First-principles data

At the r2SCAN meta-GGA level, Y₃Pt₃InSb₂ (space group Imm2) shows a volume of 24.1 Å^3/atom. At the r2SCAN+rVV10 level, BaSrMg2Zn2P4 (space group P21/m) shows a shear modulus of elasticity of 34 GPa and an elastic modulus (E) of 87 GPa. According to HSE06 hybrid DFT, Mg₂SnTa₂O₉ (space group C2/c) has an enthalpy of formation of -2.60 eV per atom. At the r2SCAN meta-GGA level, Mg₃TaO₂N₂ (space group R3̄m) shows a volume of 9.8 Å^3/atom.